{"compound": "BaPt2Ga2", "space_group": "#139", "system": "La-on-Ba substitution, substitution level 1/5", "method": "HSE06", "remark": "doubtful: it includes the strain energy of another functional's geometry", "substitution energy [eV]": -0.93}
{"compound": "La2AuIn8", "space_group": "#123", "system": "Pt-on-Au substitution, substitution level 1/4", "method": "MACE-MPA-0 (machine-learned potential)", "substitution energy [eV]": -1.02}
{"compound": "TaNi9Zn2", "space_group": "#123", "system": "In-on-Zn substitution, substitution level 1/8", "method": "PBEsol", "substitution energy [eV]": 0.27}
{"compound": "CaZnSn", "space_group": "#216", "system": "Cd-on-Sn substitution, substitution level 1/8", "method": "LDA", "substitution energy [eV]": 1.15}